First-principles data

Task: estimate the DD-r2SCAN result for a N vacancy in α-gallium nitride (ground-state configuration in each charge state) (remark: not checked against measurements).
Answer: relaxation volume (charge +1, Fermi level at the valence band top) -1.0 Å³, relaxation volume (charge +1, Fermi level at the conduction band bottom) 5.1 Å³, slope of the formation energy with tensile biaxial strain in the (001) plane (charge +1, Fermi level at the valence band top) -4 meV/% and slope of the formation energy with tensile strain under uniaxial stress along [100] (charge +1, Fermi level at the valence band top) -1 meV/%

Q: What does PBEsol give for a substitutional Pt dopant in alpha-tungsten (remark: this method missed its lab check)?
A: The relaxation volume is -0.3 Å³, the slope of the formation energy with tensile biaxial strain in the (110) plane is 6 meV/% and the slope of the formation energy with tensile strain under uniaxial stress along [100] is 2 meV/%.

Q: What does DD-r2SCAN give for S on C's site in 4H-SiC (P63mc) (in its lowest form at each charge) (remark: not checked against measurements)?
A: The relaxation volume (charge +1, Fermi level at the valence band top) is 10.2 Å³, the relaxation volume (charge +1, Fermi level at the conduction band bottom) is 10.6 Å³, the slope of the formation energy with tensile biaxial strain in the (001) plane (charge +1, Fermi level at the valence band top) is -314 meV/%, the slope of the formation energy with tensile strain under uniaxial stress along [100] (charge +1, Fermi level at the valence band top, minimum over orientations) is -130 meV/% and the slope of the formation energy with tensile strain under uniaxial stress along [100] (charge +1, Fermi level at the valence band top, maximum over orientations) is -116 meV/%.

Task: estimate the DD-r2SCAN result for a Ti dopant on a La site in hexagonal lanthanum oxide (P-3m1) (ground-state configuration in each charge state) (remark: not checked against measurements).
Answer: relaxation volume (charge +2, Fermi level at the valence band top) 1.3 Å³ and relaxation volume (charge +2, Fermi level at the conduction band bottom) 2.2 Å³